Crystal & Case & Method & Remark & Length of the defect's H-P bond [Å] \\
\hline
zircon-type ZrSiO$_4$ & substitutional phosphorus on the silicon site next to interstitial hydrogen (P$_{\mathrm{Si}}$–H$_{\mathrm{i}}$), charge state -2, C1 symmetry & HSE06 at r2SCAN's lattice & the structure may be metastable in r2SCAN & 1.379 \\